Simulation summary

## 4H-SiC (P63mc), Mg on Si's site next to O on C's site, 4H polytype, charge +1, spin 1/2, on the hexagonal site of C and the quasi-cubic site of Si, about C1 symmetry, nucleus: Si with 4 C at 1.85 to 1.89 Å, 1.85 Å from the atom with the most spin, the higher in isotropic coupling's size of 2 such
DD-PBE0 on HSE06 geometries results
remark: the isotropic part lacks core polarization
²⁹Si isotropic hf coupling (Axx + Ayy + Azz)/3: 24.6 MHz
anisotropic ²⁹Si hyperfine constant b (A∥ = a + 2b): -0.82 MHz